According to r²SCAN, a silicon vacancy complexed with fluorine at an interstitial site in 4H-silicon carbide in P6_3mc (4H polytype, charge -3, on the Si site with 4 C at 1.88 to 1.89 Å, atom: C with 1 F at 1.42 Å and 3 Si at 1.86 to 1.89 Å, 1.4 Å from the defect) has a Bader charge of C (ground state) of -1.49 e and a change in the Bader charge of C (from the perfect crystal) of 1.24 e.
At the r2SCAN on r2SCAN+rVV10 geometries level, a C atom (bonded to 2 H, N and C; C-N 1.46 Å, C-C 1.53 Å; one of 2 alike) of intact adsorbed Hf(NEtMe)4 on bare Si(100), with buckled dimers (p(2×2)) (coverage 0.42 per nm²) shows a Bader charge of C (ground state) of 0.37 e, a Bader charge of C (with the core hole, counting its charge) of -0.76 e, an adsorbate's gain of Bader electrons with the core hole (which overstates the charge transfer) of 0.22 and a range of the initial-state C 1s shifts over the like atoms (highest less lowest) of 0.19 eV.
At the r2SCAN on r2SCAN+rVV10 geometries level, a C atom (in C8H21HfO4; bonded to 3 H and C; C-C 1.51 Å) of reacted Hf(OEt)4 (turned into C8H21HfO4 (with H from the slab, on Ru)) on Ru(0001) with 1 ML of H in fcc sites (0.63 nm⁻² coverage) (remark: other products may be lower; the hole is probably overscreened in this small cell) shows a Bader charge of C (with the core hole, counting its charge) of -1.11 e and an adsorbate's gain of Bader electrons with the core hole (which overstates the charge transfer) of 0.29.